Calculated properties

We ran r2SCAN on EuAl3(BO3)4 (space group C2) and found that its gap slope with pressure is 18.0 meV/GPa, its theoretical gap slope with log volume is -3.38 eV, its theoretical least direct gap slope with log volume is -3.65 eV, its log moment slope with log volume is 0.20 and its hydrostatic bulk modulus is 188 GPa.
We ran r2SCAN+rVV10 on Ba(OH)2·H2O (space group Pmc2_1) and found that its gap slope with pressure is 56.9 meV/GPa, its theoretical gap slope with log volume is -2.24 eV, its theoretical least direct gap slope with log volume is -2.34 eV and its hydrostatic bulk modulus is 39.4 GPa.
When K3BiAs6Se12 (space group P-3) is calculated with r2SCAN+rVV10, the gap slope with pressure is -47.4 meV/GPa, the theoretical gap slope with log volume is 0.85 eV, the theoretical least direct gap slope with log volume is 0.85 eV and the hydrostatic bulk modulus is 17.8 GPa.
When Ta3NbS6 (space group P6322) is calculated with r2SCAN, the gap slope with pressure is -1.1 meV/GPa, the theoretical gap slope with log volume is 0.12 eV, the theoretical least direct gap slope with log volume is -2.82 eV, the log moment slope with log volume is 0.69 and the hydrostatic bulk modulus is 109 GPa.
When GeSi15 (space group P1) is calculated with r2SCAN, the gap slope with pressure is -17.4 meV/GPa, the theoretical gap slope with log volume is 1.66 eV and the hydrostatic bulk modulus is 95.5 GPa.
We ran r2SCAN on Hf2FePtSb2 (space group I-42d) and found that its gap slope with pressure is 7.3 meV/GPa, its theoretical gap slope with log volume is -1.12 eV, its theoretical least direct gap slope with log volume is -1.85 eV and its hydrostatic bulk modulus is 153 GPa.
When HgZnSe2 (space group I-42d) is calculated with r2SCAN+rVV10, the gap slope with pressure is 39.8 meV/GPa, the theoretical gap slope with log volume is -2.41 eV, the theoretical least direct gap slope with log volume is -2.41 eV and the hydrostatic bulk modulus is 60.5 GPa.
When C9H9NO2S (space group P-1) is calculated with r2SCAN+rVV10, the gap slope with pressure is -180 meV/GPa, the theoretical gap slope with log volume is 2.04 eV, the theoretical least direct gap slope with log volume is 1.94 eV and the hydrostatic bulk modulus is 11.3 GPa.